Calculated properties

We ran hybrid DFT (HSE06) on Ac1 In1 O1 Se2 [P4/nmm, No. 129] and found that its E<sub>form</sub> is -1.93 eV/atom.
When Cu1 Mn1 Rb1 Te2 [I-4m2, No. 119] is calculated with hybrid DFT (HSE06), the E<sub>form</sub> is -0.80 eV/atom.
We ran MACE-MPA-0 (machine-learned potential) on Cu2 Mn2 N1 [P4/mmm, No. 123] and found that its E<sub>form</sub> is 0.15 eV/atom.
When ordered RhAl<sub>0.5</sub>In<sub>0.5</sub> [P-3m1, No. 164] is calculated with DFT (LDA) (remark: doubtful: it includes the strain energy of another functional's geometry), the E<sub>form</sub> is -0.72 eV/atom.
We ran r²SCAN+rVV10 on Al7 Ni3 Pt2 Rh2 [P4/mmm, No. 123] and found that its E<sub>form</sub> is -0.88 eV/atom.
We ran AM05 on Co1 In1 Ru1 Zr1 [F-43m, No. 216] (remark: doubtful: it includes the strain energy of another functional's geometry) and found that its E<sub>form</sub> is -0.34 eV/atom.
We ran DFT (PBEsol) on Fe2 La9 Sn3 [P-3m1, No. 164] and found that its E<sub>form</sub> is -0.44 eV/atom.
We ran DFT (PBEsol) on Sc4RhCo2Hg [R-3m] and found that its E<sub>form</sub> is -0.49 eV/atom.
We ran optPBE-vdW on S4 Sc1 Zr3 [Pm-3m, No. 221] and found that its E<sub>form</sub> is -1.63 eV/atom.
We ran hybrid DFT (HSE06) on Ge1 Li2 Se4 Zn1 [I-42m, No. 121] and found that its E<sub>form</sub> is -0.89 eV/atom.
When Cu1 Mo1 Se3 Te1 [Pm, No. 6] is calculated with rev-vdW-DF2, the E<sub>form</sub> is -0.14 eV/atom.
When Na3VTe4 [R3m] is calculated with DFT (LDA), the E<sub>form</sub> is -0.53 eV/atom.
When Nb1 Se6 Te2 Zr3 [P3m1, No. 156] is calculated with r²SCAN+rVV10 (remark: doubtful: it includes the strain energy of another functional's geometry), the E<sub>form</sub> is -1.15 eV/atom.
We ran DFT (r2SCAN) on Ga1 Ge2 Ru3 [P6/mmm, No. 191] (P6/mmm configuration, 30% heteroatomic pairs) and found that its E<sub>form</sub> is 0.02 eV/atom.
We ran PET-OMat-S (machine-learned potential) on Al5 S6 [C2/m, No. 12] and found that its E<sub>form</sub> is -0.77 eV/atom.
We ran PET-OMat-S (machine-learned potential) on ordered HfIrCoIn<sub>0.5</sub>Al<sub>0.5</sub> [P-4m2, No. 115] and found that its E<sub>form</sub> is -0.63 eV/atom.
We ran DFT (PBEsol) on Al6 Nb1 Ti1 [C2/m, No. 12] and found that its E<sub>form</sub> is -0.42 eV/atom.
When Co1 Hf2 Mn3 [R-3m, No. 166] is calculated with DFT (PBEsol), the E<sub>form</sub> is -0.33 eV/atom.
We ran rVV10 on C<sub>8</sub>H<sub>4</sub>N<sub>2</sub>S<sub>2</sub> [P2<sub>1</sub>/c, No. 14] and found that its E<sub>form</sub> is -0.01 eV/atom.
When Ti2Mn2Pt2AlGe [P-4m2] is calculated with DFT (PBEsol), the E<sub>form</sub> is -0.58 eV/atom.
When Co1 Ni1 O6 Sc2 [P2<sub>1</sub>/c, No. 14] is calculated with DFT (r2SCAN), the E<sub>form</sub> is -2.52 eV/atom.
When S8 Ta1 Ti1 Zr2 [P-3m1, No. 164] is calculated with r²SCAN+rVV10, the E<sub>form</sub> is -1.60 eV/atom.
When LiCdI3 [C2/m] is calculated with rev-vdW-DF2, the E<sub>form</sub> is -1.08 eV/atom.
When mitrofanovite Pt<sub>3</sub>Te<sub>4</sub> is calculated with vdW-DF3-opt1 (remark: doubtful: it includes the strain energy of another functional's geometry), the E<sub>form</sub> is -0.32 eV/atom.
We ran SevenNet-l3i5 (machine-learned potential) on Ba1 Ga4 O7 [Pmn2<sub>1</sub>, No. 31] and found that its E<sub>form</sub> is -2.06 eV/atom.
We ran MACE-MPA-0 (machine-learned potential) on TaMnGa [I4mm] (remark: doubtful: it relaxed to a cell whose proportions differ from the given one's by over 8%) and found that its E<sub>form</sub> is -0.16 eV/atom.
We ran MACE-MPA-0 (machine-learned potential) on RhAg2Cu3 [P3m1] and found that its E<sub>form</sub> is 0.14 eV/atom.
When Ag1 In1 Sc2 Se4 [P2/m, No. 10] is calculated with hybrid DFT (HSE06) (remark: doubtful: it includes the strain energy of another functional's geometry), the E<sub>form</sub> is -1.27 eV/atom.
When Ag1 La1 Mg1 Pb2 [I-4m2, No. 119] is calculated with r²SCAN-L, the E<sub>form</sub> is -0.30 eV/atom.
When ordered In<sub>0.75</sub>Al<sub>0.25</sub>P<sub>0.375</sub>As<sub>0.625</sub> [R3m, No. 160] is calculated with DFT (PBEsol), the E<sub>form</sub> is -0.25 eV/atom.
When Au1 Pd1 Sn1 [R3m, No. 160] is calculated with DFT (LDA) (remark: doubtful: it includes the strain energy of another functional's geometry), the E<sub>form</sub> is -0.09 eV/atom.
We ran GAM on Cd1 Cu2 Ge1 Se2 Te2 [C2, No. 5] and found that its E<sub>form</sub> is -0.18 eV/atom.